DFT results

r2SCAN, harmonic predicts that TlPbZrTaO$_6$ (Aem2) (element: Zr) has a one-dimensional root-mean-square displacement of zirconium at 298 K from r2SCAN of 0.066 Å.